DFT results

With BEEF-vdW on rev-vdW-DF2 geometries, we obtain for an ordered monolayer of the carboxylic acid C11H5F17O2 (R-COOH → RCOO* + H*, R = 1H,1H,2H,2H-perfluorodecyl, H* on a surface anion) on uncovered (101̄0) surface of hexagonal wurtzite-type ZnO (remark: this kind of calculation missed its lab check) a SAM packing density with the lowest energy per adsorbate (1.99 vs 2.39 vs 2.98) of 2.98 molecules/nm². Calculations on an ordered monolayer of the thiol C7H8S (R-SH → RS* + H*, R = benzyl, H* on a surface anion) on bare rutile SnO2(110) with rev-vdW-DF2 (remark: this kind of calculation missed its lab check; sensitive to the slab's thickness) yield a SAM packing density with the lowest energy per adsorbate (2.33 vs 3.11 vs 4.66) of 2.33 molecules/nm². With BEEF-vdW on rev-vdW-DF2 geometries, we obtain for an ordered monolayer of the carboxylic acid C7H5F9O2 (R-COOH → RCOO* + ½ H2, R = 1H,1H,2H,2H-perfluorohexyl) on adsorbate-free Al(111) surface (remark: this kind of calculation missed its lab check) a SAM packing density with the lowest energy per adsorbate (2.42 vs 2.9 vs 3.63) of 3.63 molecules/nm². With BEEF-vdW on rev-vdW-DF2 geometries, we obtain for an ordered monolayer of the carboxylic acid C13H10O2 (R-COOH → RCOO* + ½ H2, R = biphenyl-4-yl) on bare Cu(100) (remark: this kind of calculation missed its lab check) a SAM packing density with the lowest energy per adsorbate (3.94 vs 4.51 vs 5.26) of 3.94 molecules/nm². With r²SCAN+rVV10 on rev-vdW-DF2 geometries, we obtain for an ordered monolayer of the thiol C18H38S (R-SH → RS* + H*, R = octadecyl, H* on a surface anion) on bare tetragonal SrTiO3(001), TiO2-ended (remark: this kind of calculation missed its lab check; at one density or more, protons moved, so the layer isn't quite the equation's product) a packing density with the lower energy per molecule (3.3 vs. 4.95) of 4.95 molecules/nm². With BEEF-vdW on rev-vdW-DF2 geometries, we obtain for an ordered monolayer of the phosphonic acid C4H11O3P (R-PO(OH)2 → RPO3* + H2, R = butyl) on bare NiAl(110) surface (remark: this kind of calculation missed its lab check; at one density or more, the molecules pull a cation off the surface, and may etch it) a packing density with the lower energy per molecule (3.46 vs. 4.33) of 3.46 molecules/nm². Calculations on an ordered monolayer of the phosphonic acid C12H24F3O3P (R-PO(OH)2 → RPO3H* + ½ H2, R = 12,12,12-trifluorododecyl) on bare RuAl(110) surface with optB88-vdW on rev-vdW-DF2 geometries (remark: this kind of calculation missed its lab check; r2SCAN+rVV10's magnetism here may be an artefact) yield a packing density with the lower energy per molecule (3.19 vs. 3.99) of 3.19 molecules/nm². Calculations on an ordered monolayer of the carboxylic acid C19H38O2 (R-COOH → RCOO* + H*, R = octadecyl, H* on a surface anion) on bare AlN(101̄0) surface with optB88-vdW on rev-vdW-DF2 geometries (remark: this kind of calculation missed its lab check) yield a SAM packing density with the lowest energy per adsorbate (2.59 vs 3.24 vs 4.32) of 3.24 molecules/nm². With rev-vdW-DF2, we obtain for an ordered monolayer of the amine C4H11N (R-NH2 → RNH2*, R = butyl) on adsorbate-free Ta(110) surface (remark: this kind of calculation missed its lab check) a SAM packing density with the lowest energy per adsorbate (3.72 vs 4.35 vs 5.21) of 3.72 molecules/nm².